First-principles data

Compound, Symmetry, Theory, Surface energy [J/m2]
(110)-oriented triclinic Ag16Al15BS24Se8 surface, "P1, triclinic", DFT-r2SCAN, 0.5